DFT results

r²SCAN+rVV10 run on substrate-free Hf0.5Zr0.5O2 film with a thickness of 8 cation layers, cut parallel to the (110) plane of the polar Pca21 crystal, polarization along the c axis, alternating Hf/Zr layers, coverage of 3 HF per 37 Å² on each surface (remark: not checked against measurements) finished: surface stress along the 5.06 Å cell edge (tensile positive) = -0.31 N/m, τ⊥ (surface stress normal to the 5.06 Å cell edge, tension positive) = -0.30 N/m, magnitude of the shear component of the surface stress along the 5.06 Å axis = 0.01 N/m
r²SCAN+rVV10 run on substrate-free ZrO2 film with a thickness of 8 cation layers, cut parallel to the (101) plane of the polar Pca21 crystal, substitutional N (positive side) and F (negative side) on O sites, 1 of each per 37 Å², polar c-axis (remark: not checked against measurements) finished: surface stress along the 5.06 Å cell edge (tensile positive) = -2.89 N/m, τ⊥ (surface stress normal to the 5.06 Å cell edge, tension positive) = 2.27 N/m, magnitude of the shear component of the surface stress along the 5.06 Å axis = 0.61 N/m